Within SCAN, IrNiGeSi (space group Pm, monoclinic) (-1.5% biaxial strain in the (001) plane) is found to have an electronic DOS in a window of about ±0.2 eV centered on the Fermi energy of 0.326 states/eV per atom.
Within DFT-PBEsol, LaNi2Sn2 (space group I4/mmm, tetragonal) is found to have an electronic DOS in a window of about ±0.2 eV centered on the Fermi energy of 0.799 states/eV per atom.
ordered Sn0.25Ge0.75 (space group P3m1, trigonal) (+0.5% uniaxial strain along [0001]) was studied in DFT (LDA), where its electronic DOS in a window of about ±0.2 eV centered on the Fermi energy equals 0.184 states/eV per atom, its energy relative to the unstrained structure equals 0.203 meV atom⁻¹ and its uniaxial stress σ (positive in tension) equals 0.554 GPa.
Within DFT-PBEsol, RuCo3GeSi3 (space group R3, rhombohedral) is found to have an electronic DOS in a window of about ±0.2 eV centered on the Fermi energy of 0.618 states/eV per atom, a degree of spin polarisation around E_F of -39.39 % and a maximum atom-resolved spin moment of 0.280 μB.
PbSi3C2Ge2 (space group P3m1, trigonal) was studied in DFT-PBEsol, where its electronic DOS in a window of about ±0.2 eV centered on the Fermi energy equals 0.190 states/eV per atom.
Pt2RuNiSi4 (space group Pm, monoclinic) (at 12 GPa) was studied in PW91, where its electronic DOS in a window of about ±0.2 eV centered on the Fermi energy equals 0.319 states/eV per atom.
Within SCAN, BiSbN2Cl2 (space group Cmmm, orthorhombic) (remark: doubtful) is found to have an electronic DOS in a window of about ±0.2 eV centered on the Fermi energy of 0.242 states/eV per atom.
Within DFT-PBEsol, HfN (space group F-43m, cubic) is found to have an electronic DOS in a window of about ±0.2 eV centered on the Fermi energy of 0.317 states/eV per atom and a total-energy difference E − E_P63/mmc of 330.7 meV atom⁻¹.
Pt5Ga3 (space group Cmmm) was studied in MS2, where its electronic DOS in a window of about ±0.2 eV centered on the Fermi energy equals 0.343 states/eV per atom.
B27 TiSi (+2% uniaxial strain along [001]) was studied in TPSS, where its electronic DOS in a window of about ±0.2 eV centered on the Fermi energy equals 0.317 states/eV per atom.
Within WC, IrPtAl2 (space group P4/mmm) (+3% biaxial strain in the (001) plane, other dimensions held) is found to have an electronic DOS in a window of about ±0.2 eV centered on the Fermi energy of 0.279 states/eV per atom and an average electron speed at the Fermi level of 7.524 10⁵ m/s.
ordered GaTe0.5Se0.5 (space group R-3m, rhombohedral) (-2% biaxial strain in the (11-20) plane) was studied in DFT-PBEsol (remark: doubtful: the k-mesh, or the interpolation on it, may be too coarse), where its electronic DOS in a window of about ±0.2 eV centered on the Fermi energy equals 0.386 states/eV per atom.
Within DFT-r2SCAN, TaNb3C4 (space group C2/m) (on the lattice of TaNb3N4) is found to have an electronic DOS in a window of about ±0.2 eV centered on the Fermi energy of 0.330 states/eV per atom.
ordered TiS1.5Se0.5 (space group P3m1, trigonal) (-2.4% biaxial strain in the (0001) plane) was studied in DFT (LDA), where its electronic DOS in a window of about ±0.2 eV centered on the Fermi energy equals 0.301 states/eV per atom.
Within WC, MgAg3 (space group I4/mmm) is found to have an electronic DOS in a window of about ±0.2 eV centered on the Fermi energy of 0.275 states/eV per atom and an average electron speed at the Fermi level of 12.79 10⁵ m/s.
NaCoO2 (space group Pmmn, orthorhombic) was studied in LDA+U, where its electronic DOS in a window of about ±0.2 eV centered on the Fermi energy equals 0.130 states/eV per atom and its degree of spin polarisation around E_F equals 95.76 %.
Pt2CuIn (space group P4/mmm, tetragonal) (+1% uniaxial strain along [100]) was studied in PW91, where its electronic DOS in a window of about ±0.2 eV centered on the Fermi energy equals 0.268 states/eV per atom.
Within DFT (LDA), Ti2NCl (space group P-6m2, hexagonal) is found to have an electronic DOS in a window of about ±0.2 eV centered on the Fermi energy of 0.503 states/eV per atom and an average electron speed at the Fermi level of 2.698 10⁵ m/s.
Within DFT-PBE, layered perovskite Sr2MoO4 (space group I4/mmm) (at 2 GPa) is found to have an electronic DOS in a window of about ±0.2 eV centered on the Fermi energy of 0.369 states/eV per atom.
Within rev-vdW-DF2, AlBAsSb (space group R3m) is found to have an electronic DOS in a window of about ±0.2 eV centered on the Fermi energy of 0.338 states/eV per atom.
Within DFT-PBEsol, CoSe (space group P63/mmc, hexagonal) (at 8 GPa) is found to have an electronic DOS in a window of about ±0.2 eV centered on the Fermi energy of 0.836 states/eV per atom and an average electron speed at the Fermi level of 3.373 10⁵ m/s.
AlW7 (space group Cmmm, orthorhombic) was studied in DFT-r2SCAN, where its electronic DOS in a window of about ±0.2 eV centered on the Fermi energy equals 0.409 states/eV per atom.
Within WC, Au4GaPb (space group R3, rhombohedral) is found to have an electronic DOS in a window of about ±0.2 eV centered on the Fermi energy of 0.360 states/eV per atom.
Within DFT (LDA), Pt2IrNiSi4 (space group Pm, monoclinic) is found to have an electronic DOS in a window of about ±0.2 eV centered on the Fermi energy of 0.256 states/eV per atom.
Within DFT (LDA), 1T-TiSe2 (space group P-3m1) (at 0.5 GPa) is found to have an electronic DOS in a window of about ±0.2 eV centered on the Fermi energy of 0.320 states/eV per atom and an average electron speed at the Fermi level of 4.592 10⁵ m/s.
Within DFT-PBE, Ta2W3N5 (space group P-6m2) (+1.6% biaxial strain in the (0001) plane) is found to have an electronic DOS in a window of about ±0.2 eV centered on the Fermi energy of 0.380 states/eV per atom, an energy relative to the unstrained structure of 10.95 meV atom⁻¹ and a direction-averaged in-plane stress σ_ip (positive for tension) of 10.24 GPa.
Within SCAN, TiNbMo2 (space group Imm2) (+1.6% uniaxial strain along [100], other dimensions held) is found to have an electronic DOS in a window of about ±0.2 eV centered on the Fermi energy of 0.834 states/eV per atom and an average electron speed at the Fermi level of 4.228 10⁵ m/s.
AuSn8Sb (space group C222, orthorhombic) (+1.5% biaxial strain in the (100) plane) was studied in DFT-PBE (remark: doubtful), where its electronic DOS in a window of about ±0.2 eV centered on the Fermi energy equals 0.536 states/eV per atom and its energy relative to the unstrained structure equals 2.341 meV atom⁻¹.
Within DFT-PBE, Ba2TiNbO6 (space group Fm-3m) is found to have an electronic DOS in a window of about ±0.2 eV centered on the Fermi energy of 0.229 states/eV per atom, an isotropic shear modulus μ (Hill approximation) of 98.41 GPa, an aggregate Young's modulus Y (VRH) of 245.8 GPa, an elastic tensor component C11 of 290.6 GPa, an elastic tensor component C12 of 99.36 GPa and an elastic tensor component C44 of 100.3 GPa.
MgCoO3 (space group Pm-3m, cubic) was studied in DFT-PBEsol, where its electronic DOS in a window of about ±0.2 eV centered on the Fermi energy equals 0.710 states/eV per atom, its degree of spin polarisation around E_F equals -79.11 % and its maximum atom-resolved spin moment equals 1.733 μB.
Within WC, CuGaSi (space group P4/nmm, tetragonal) (-4.5% biaxial strain in the (001) plane) is found to have an electronic DOS in a window of about ±0.2 eV centered on the Fermi energy of 0.302 states/eV per atom.
ordered W0.625Mo0.375 (space group P2, monoclinic) (at 16 GPa) was studied in DFT-PBEsol, where its electronic DOS in a window of about ±0.2 eV centered on the Fermi energy equals 0.498 states/eV per atom.